Crystal, Space group, System, Theory, Remark, Result
"SiO2(101) (α-cristobalite, 4.9 single silanols/nm²)", -, "band of the Hf-O stretch of OH bonded to Hf and Zn (one mode per cell) at the reacting site after the step Hf-O-H* + ZnEt2 → Hf-O-ZnEt* + C2H6 (earlier: HfCl4 binds at O-H and loses Cl as HCl, then H2O replaces the grafted group's Cl with OH, releasing HCl (three times)), A_cell = 1.6 nm²", DFT-PBEsol, such values missed their lab check in r2SCAN+rVV10; another conformer than in r2SCAN+rVV10; the product may have lower forms, harmonic vibrational frequency 579 cm⁻¹
hydrogen interstitial (H_i) in a-In-W-Zn-O with In:W:Zn = 3:1:2, -, mean over samples, r2SCAN + transition-state theory, "a learned potential made the glass; the activation energy is too high, to judge by measurements on In-Ga-Zn oxides", "log D (base 10, D in cm²/s) at 100 °C with EF pinned at the CBM and trapping in the -1 charge state -18.9; log D (base 10, D in cm²/s) at 200 °C with EF pinned at the CBM and trapping in the -1 charge state -15.2; log D (base 10, D in cm²/s) at 300 °C with EF pinned at the CBM and trapping in the -1 charge state -12.9; log D (base 10, D in cm²/s) at 400 °C with EF pinned at the CBM and trapping in the -1 charge state -11.2"
amorphous In-Ga-Zn oxide (In:Ga:Zn = 2:1:3), -, "Ga atom (bonded to 4 O; 3.38 Å from the defect) at an O vacancy (charge 0; the missing O was bonded to 1 In, 1 Ga and 1 Zn; nearest metals Ga at 1.7 Å, Zn at 1.7 Å, In at 2.2 Å, In at 3.0 Å and Zn at 3.3 Å)", DFT-r2SCAN, not checked against measurements; a learned potential made the glass; with the core hole its sign may differ, initial-state gallium 1s core-electron binding energy minus its mean value in the film without defects -0.14 eV; change in the atom's initial-state Ga 1s binding energy on introducing the defect 0.07 eV
m-ZrO2, -, "Ta substituting for Zr neighboring an interstitial H atom, most stable configuration of each charge state", DFT-HSE06, the supercell may bias an open shell's anisotropy; not checked against measurements, "ε(0/-1) − E_VBM at ΔV/V = -1.5% (hydrostatic) 5.005 eV; ε(0/-1) − E_VBM at ΔV/V = +1.5% (hydrostatic) 4.911 eV; (0/-1) charge transition level above the VBM at -2% biaxial strain in the (001) plane 5.136 eV; (0/-1) charge transition level above the VBM at +2% biaxial strain in the (001) plane 4.807 eV; thermodynamic transition level ε(0/-1) relative to the valence band maximum, uniaxial stress along [100] giving -1% strain 5.003 eV; thermodynamic transition level ε(0/-1) relative to the valence band maximum, uniaxial stress along [100] giving +1% strain 4.890 eV"
"titanium-doped rutile GeO2 (P42/mnm), 4.17% Ge-site substitution, 1.5×10²¹ cm⁻³", -, "periodically repeated neutral dopants, lattice constants fixed at the undoped r2SCAN values, no SOC", DFT-r2SCAN, not checked against measurements, number of free charge carriers in the host bands per impurity atom 0.00
wurtzite GaN, "P63mc, no. 186", "Ca substituting for Ga neighboring P substituting for N, net magnetization 1 μB (q = 0), 0 μB (q = -1)", HISS, the pair isn't bound at some charges; such values missed their lab check, "vertical photoluminescence energy for electron capture at charge 0 1.99 eV; vertical photoionization energy for electron emission from charge state -1 3.19 eV; vertical emission energy for radiative hole capture at charge state -1 0.87 eV; vertical excitation energy from the VBM to the defect level, initial charge state 0 2.07 eV"
a free-standing (100) film of 6 cation layers cut from polar orthorhombic (Pca21) HfO2, -, "polar axis c, 1×2 cell, bare, doped with 1 N for O and 1 F for O per 51 Å² cell, dopants in the second cation layer", r2SCAN+rVV10, not checked against measurements; the doped film is only metastable; the k-mesh can miss a band edge, ionisation energy at the face closer to the dopants 7.25 eV; ionization energy (IE) on the side opposite the dopants 7.67 eV; electron affinity χ on the dopant side 3.33 eV; electron affinity χ on the far side of the film 3.75 eV; computed E_gap (counting any surface states) 3.92 eV
"Ir(111), with a quarter layer of O in fcc hollows (2×2)", -, "band of the C-C stretch of CH bonded to two C and Ru (mixed with the bend of CH bonded to two C and Ru; C-C stretch of CH2 bonded to two C; the highest in wavenumber of 4 such; one mode per cell) at the reacting site after the step Ru(EtCp)2 → C14H17Ru* + H* (Ru(EtCp)2 dissociates at a C-H bond of an ethyl's CH3), A_cell = 1.0 nm²", rev-vdW-DF2, the product may have lower forms, mean length of the bonds involved in the stretch 1.438 Å
the transition state of the gas-phase protolysis YCp3 + N2H4 → Y(NH2NH)Cp2 + CpH, -, singlet path, ωB97X-D3(BJ), -, bond-breaking Y···C distance 2.80 Å; bond order (Mayer) of the Y–C bond undergoing cleavage 0.53; bond-breaking H···N distance 1.44 Å; bond order (Mayer) of the H–N bond undergoing cleavage 0.27; forming Y–N bond length 2.31 Å; Mayer bond index for the forming Y-N bond 0.91
H_O (one H on an O site) in amorphous SnO2, -, "4 sites averaged, 3 Sn around the site", DFT-HSE06, a learned potential made the glass; not checked against measurements; in r2SCAN it would probably ionise first at some sites, "ΔE‡ of the lowest-barrier H hop among metals, defect charge +1 1.22 eV"
Al(N(CH3)2)Cl2 adsorbed at the (100) face of NiAl with Al termination, -, -, optB88-vdW//rev-vdW-DF2, the same calculation in rev-vdW-DF2 missed its lab check, adsorption energy ΔE_ads (exothermic negative) -3.16 eV; E_f [Al(s)/CH4(g)/NH3(g)/HCl(g)/H2(g) references] -4.00 eV
Rh, "Fm-3m, no. 225", "Al-N pair (Al on Rh's site and interstitial N), supercell of 108 sites, pair distance 4.27 Å, 1 shared host neighbour, N with 6 neighbouring Rh", RPBE on rescaled r2SCAN geometries, not checked against measurements, Eb (positive if bound) 0.055 eV